Simulation summary

Task: estimate the r2SCAN ΔSCF on r2SCAN+rVV10 geometries result for a Zr atom (bonded to 4 O) of gaseous tetraisopropoxozirconium (Zr(OiPr)4) (free molecule) (remark: its lab check passed, but lacked some of these elements; its calibration, in a metal, may not carry over; less sure for a transition metal in a compound).
Answer: Zr 3d5/2 core ionization energy (vacuum-level reference, calibrated using one measured peak) 186.58 eV

Q: What does r2SCAN+rVV10//rev-vdW-DF2 give for CHCHCCH2O adsorbed on Ru(10-11) (remark: the same calculation in rev-vdW-DF2 missed its lab check)?
A: The formation energy w.r.t. CH4(g) + H2O(g) + H2(g) is 3.10 eV.